Compound	Case	Functional	Remark	Effective co-ordination number of cation layer 1, counting inwards from each face and averaging the two	Effective co-ordination number of cation layer 2, counting inwards from each face and averaging the two	Effective co-ordination number of cation layer 3, counting inwards from each face and averaging the two
a free-standing (110) film of 5 cation layers cut from polar orthorhombic (Pmn21) HfO2	indexed on a 3.4 × 5.1 × 3.8 Å cell, at -1.5% biaxial strain, bare	r2SCAN+rVV10	not checked against measurements	5.7	6.7	6.6